DFT results

[AM05] TiAg2Al9 (P4/mmm): DOS within ~0.4 eV of E_F = 0.419 states/eV per atom
[r2SCAN+SOC] cubic Cu1 Pt7 (Fm-3m), rhodium at the copper position, site fraction 1/4 (remark: doubtful): DOS within ~0.4 eV of E_F = 1.207 states/eV per atom